DFT results

MgZn2O3 (Imm2) (-1.2% [001] uniaxial strain) was studied in rigid-ion Morse (force field), where its strain energy equals 0.205 meV per atom and its uniaxial stress (+ tensile, − compressive) equals -0.439 GPa.

CaCN2 (R-3m) ((0001)-plane biaxial strain: -0.5%) was studied in DFT-PBEsol, where its c equals 14.82 Å, its ρ_calc equals 2.341 g/cm³, its avg. NN distance rNN equals 1.536 Å, its min. C–1NN distance equals 1.234 Å, its maximum distance from C to its first-shell neighbors equals 1.234 Å and its strain along the (0001) plane normal equals 0.269 %. Experiment gives unstrained CaCN2 (CsCl2I type, R-3m) a = 3.67, c = 14.85 Å. Experiment gives unstrained CaCN2 (trigonal, R-3m) a density of 2.29 g/cm³ (293 K).

Within MACE-MPA-0 (machine-learned potential), WMn (Cmmm) (+1.12% shear, axes [100] and [001]) is found to have a strain energy of 0.636 meV per atom and a shear stress of 1.302 GPa.

Within DFT-PBEsol, La2GeMoN4 (P-6m2) is found to have a ρ_calc of 7.537 g/cm³, an avg. NN distance rNN of 2.325 Å, a lattice parameter a of 3.284 Å, a c of 11.85 Å and an average nearest-neighbor distance at the 6-coordinate Ge site of 2.436 Å.

Al8AsP3Sb4 (R3m) (at 1.5 GPa) was studied in DFT-PBEsol, where its calculated Eg^dir equals 0.307 eV.

wurtzite CdTe ((0001)-plane biaxial strain: -3%) was studied in DFT-PBEsol, where its effective mass of electrons equals 0.06 m0. As measured, unstrained CdTe (F-43m) has an electron mass of 0.11 m_e (density-of-states).

Within WC, BAl2N3 (P3m1) (at 12 GPa) is found to have a calculated Eg^dir of 3.959 eV.

cubic perovskite BaZrO3 (+2.25% [001] uniaxial strain) was studied in PBEsol+SOC, where its calculated Eg^dir equals 3.195 eV. When unstrained BaZrO3 (cubic perovskite, Pm-3m) is measured, the smallest direct gap is 5.3 eV (Gamma-Gamma).

Within DFT-PBEsol, Na5Cl4Br (I4/mmm) is found to have a lowest zone-center optical phonon frequency (negative if imaginary) of 42.52 1/cm and an average high-frequency dielectric constant of 2.639.

Within Stillinger-Weber (force field), Zn2SeTe (P3m1) (+2% uniaxial strain along [0001]) (remark: without LO-TO splitting) is found to have an ω_max(Γ) of 312 1/cm.

TlAlF4 (C2/c) was studied in DFT-PBE (remark: doubtful: it includes the strain energy of another functional's geometry), where its energy per atom referenced to the I4/mcm structure equals -0.87 meV per atom.

GeSi2O6 (C222) (-2% [001] uniaxial strain) was studied in PBE0@PBE, where its calculated E_gap equals 7.01 eV.